[MACE-MPA-0 (machine-learned potential)] Pd8Mo [I4/mmm], +1.5% biaxial strain in the (001) plane, other dimensions held: energy relative to the unstrained cell = 7.491 meV/atom, mean in-plane stress, positive in tension = 4.983 GPa
[PET-OMat-S (machine-learned potential)] Zn2Eu2SiGe [P-6m2]: formation energy = -0.55 eV/atom
[LDA] Pb3Mg4S6Se [R3m]: volume = 27.1 Å³/atom
[MEAM (force field)] Pt5Fe [C2/m], -2% biaxial strain in the (100) plane: energy relative to the unstrained cell = 10.04 meV/atom, mean in-plane stress, positive in tension = -5.830 GPa
[PBEsol] Al6CuNiIr2 [Amm2], at 2.5 GPa: reflectance at 589 nm = 44.71 %, refractive index at 589 nm = 3.153, extinction coefficient at 589 nm = 2.359, refractive index at 193 nm = 1.900, extinction coefficient at 193 nm = 2.471
[PET-OMat-S (machine-learned potential)] Fe2CoGe [F-43m], +1% uniaxial strain along [001]: volume = 11.7 Å³/atom
[HLE17] HfSn3S3Se5 [P3m1], +2% biaxial strain in the (0001) plane: onset of strong absorption (10 per μm) = 1.909 eV, reflectance at 589 nm = 33.12 %, refractive index at 589 nm = 3.529, extinction coefficient at 589 nm = 0.771, refractive index at 193 nm = 1.931, extinction coefficient at 193 nm = 2.118
[r2SCAN+D3(BJ)] C10H6B2F4N4 [C2/m], at 6 GPa: calculated band gap = 3.67 eV
[r2SCAN+rVV10] TiZr2SSe5 [P3m1]: volume = 24.1 Å³/atom
[vdW-DF3-opt1] CoRu4WTa2 [C2/m]: density of states within about 0.2 eV of the Fermi level = 1.084 states/eV per atom
[r2SCAN+D3(BJ)] BiAlO3 [C2/m], +2% biaxial strain in the (001) plane, other dimensions held (remark: doubtful): hole mass (harmonic mean over directions) = 2.140 m_e
[PBEsol] Pd6AlSb [Amm2]: density of states within about 0.4 eV of the Fermi level = 0.451 states/eV per atom